Simulation summary

Calculations on the (010) surface of Sc1 Te3 Y1 (P21/m, No. 11) (6.3 Å thick film) with r²SCAN yield a surface energy per unit area of 0.64 J/m2.
With SCAN, we obtain for the (010) surface of H1 Lu1 O1 Se1 (P21/m, No. 11) (7.8 Å thick film) (remark: doubtful: it includes the strain energy of another functional's geometry) a surface energy per unit area of 0.70 J/m2.
Calculations on the (10-11) surface of Ni2 Pd2 Zn3 (R-3m, No. 166) (3.5 Å thick film) with MACE-MPA-0 (machine-learned potential) yield a surface energy per unit area of 1.41 J/m2.
With r2SCAN+D3(BJ)+SOC, we obtain for the (101) surface of Al4 Ir5 Mo1 (P4/mmm, No. 123) (11.4 Å thick film) (remark: doubtful: it includes the strain energy of another functional's geometry) a surface energy per unit area of 3.39 J/m2.
With HSE12, we obtain for the (010) surface of Al1 In1 Si2 Sr3 (Imm2, No. 44) (9.5 Å thick film) (remark: doubtful: it includes the strain energy of another functional's geometry) a surface energy per unit area of 0.81 J/m2.
With HSE06, we obtain for the (101) surface of Pt1 Ru4 Sc5 (P4/mmm, No. 123) (9.4 Å thick film) (remark: doubtful: it includes the strain energy of another functional's geometry) a surface energy per unit area of 2.35 J/m2.
Calculations on the (10-10) surface of Cu5 Si1 (P-62m, No. 189) (7.6 Å thick film) with r²SCAN yield a surface energy per unit area of 1.60 J/m2.
With MACE-MPA-0 (machine-learned potential), we obtain for the (110) surface of Y3AgCu2 (P4/mmm) (7.4 Å film) a surface energy per unit area of 0.95 J/m2.
With PET-MAD-S 1.6 (machine-learned potential), we obtain for the (010) surface of Pb6 S2 Se1 Te3 (C2/m, No. 12) (13.2 Å thick film) a surface energy per unit area of 0.28 J/m2.
Calculations on the (010) surface of MgTiAu4 (Cmmm) (17.2 Å film) with WC (remark: doubtful: it includes the strain energy of another functional's geometry) yield a surface energy per unit area of 1.72 J/m2.
With SevenNet-0 (machine-learned potential), we obtain for the (100) surface of Al1 Ca1 Ir2 Nb1 (I-4m2, No. 119) (4.1 Å thick film) a surface energy per unit area of 1.22 J/m2.
With r²SCAN, we obtain for the (100) surface of Mg4 Sn3 (Immm, No. 71) (8.1 Å thick film) a surface energy per unit area of 0.62 J/m2.
Calculations on the (110) surface of Au1 Bi1 Sr2 (Fm-3m, No. 225) (5.6 Å thick film) with HSE12s (remark: doubtful: it includes the strain energy of another functional's geometry) yield a surface energy per unit area of 0.50 J/m2.
Calculations on the (11-20) surface of ordered Sn0.5Ge1.5C (P3m1, No. 156) (7.2 Å thick film) with PBEsol yield a surface energy per unit area of 0.94 J/m2.
Calculations on the (11-20) surface of Co1 Cu4 Ni3 (R3m, No. 160) (6.2 Å thick film) with EAM (force field) yield a surface energy per unit area of 1.89 J/m2.
With LDA, we obtain for the (100) surface of Ti1 V1 W1 (P4/nmm, No. 129) (6.2 Å thick film) (remark: doubtful: it includes the strain energy of another functional's geometry) a surface energy per unit area of 3.11 J/m2.
With PBEsol, we obtain for the (110) surface of Zn1 Zr5 (P4/mmm, No. 123) (6.7 Å thick film) a surface energy per unit area of 1.66 J/m2.
Calculations on the (010) surface of Ba1 Co2 Ga5 (Immm, No. 71) (17.2 Å thick film) with PET-OMat-S (machine-learned potential) yield a surface energy per unit area of 0.79 J/m2.
Calculations on the (100) surface of La1 Mn1 Si1 (P4/nmm, No. 129) (4.0 Å thick film) with PBEsol yield a surface energy per unit area of 1.48 J/m2.
With SevenNet-0 (machine-learned potential), we obtain for the (100) surface of P1 Ru1 Sr1 (P4/nmm, No. 129) (10.0 Å thick film) a surface energy per unit area of 0.81 J/m2.
Calculations on the (11-20) surface of Ag1 Cl3 Mg1 (R-3, No. 148) (9.7 Å thick film) with r2SCAN+D4 yield a surface energy per unit area of 0.35 J/m2.
With PET-OMAD-S (machine-learned potential), we obtain for the (110) surface of ZnBr2 (I-42d) (10.2 Å film) a surface energy per unit area of 0.22 J/m2.
Calculations on the (111) surface of Ga1 Ti3 (Pm-3m, No. 221) (6.9 Å thick film) with HISS (remark: doubtful: it includes the strain energy of another functional's geometry) yield a surface energy per unit area of 2.19 J/m2.
Calculations on the (101) surface of Pt4PdAu (P4/mmm) (10.8 Å film) with PET-MAD-S 1.6 (machine-learned potential) yield a surface energy per unit area of 1.64 J/m2.